DFT results

amorphous InGaZnO4, O atom (bonded to 1 In and 2 Ga at 1.83 to 2.16 Å), quenched, defect-free, sample ID 5 by HSE06 on r2SCAN geometries (remark: such values missed their lab check; a learned potential made the glass) → quadrupole coupling C_Q of ¹⁷O 5.88 MHz